DFT results

- hydroxylated wurtzite ZnO(0001) surface with 5.6 OH per nm² in bridge sites, surface Zn atom (bonded to 3 O, and to S of the adsorbate; 1.2 Å below the adsorbate-free surface's top heavy atom) beside the adsorbed product of the step OH* + H2S → SH* + H2O, adsorbate coverage of 0.92 per nm²: r2SCAN ΔSCF on r2SCAN+rVV10 geometries (remark: its lab check passed, but had no case like this; the slab has an unscreened polarization field; the slab's own field lowers the top's lines by roughly 0.2 eV against the substrate's; the product may have lower forms) Zn 2p3/2 binding energy shift relative to the substrate peak -0.15 eV, initial-state contribution to the substrate-referenced zinc 2p3/2 binding-energy shift 0.01 eV